Task: estimate the DFT-r2SCAN result for CaAl₂B₂O₇ in R32.
Answer: formation energy -3.06 eV/atom

Task: estimate the HISS result for gamma′-Ni₃Al in Pm3̄m (remark: without LO-TO splitting).
Answer: highest zone-center phonon frequency 342 cm-1

Q: What does MACE-MPA-0+D3(BJ) (machine-learned potential) give for CaCdOS in P6₃mc (at the lattice parameters of CaCdOSe)?
A: The lowest optical phonon at the zone centre (negative if imaginary) is 48.44 cm⁻¹.

Q: What does DFT-PBEsol give for Mg2SnSe4 in I-42m?
A: The bulk modulus is 24 GPa.

Task: estimate the DFT-r2SCAN result for Mg₂Cd₄S₃Se₃ in P3m1 (biaxially strained by +1% in the (0001) plane).
Answer: lattice constant a 4.250 Å, lattice constant c 20.32 Å, density 4.343 g/cm³, mean distance to the nearest neighbour 2.552 Å, shortest distance from S to its first shell of neighbours 2.455 Å and longest distance from S to its first shell of neighbours 2.572 Å

Task: estimate the DFT-HSE06 result for LiMgPtAs in F4̄3m.
Answer: lowest optical phonon at the zone centre (negative if imaginary) 18.69 cm⁻¹

Q: What does r2SCAN+rVV10 give for PbB₂HfO₆ in R3̄?
A: The formation energy is -2.84 eV/atom.

Q: What does DFT-PBEsol give for RaMgPH in P3m1?
A: The static dielectric constant is 15.2.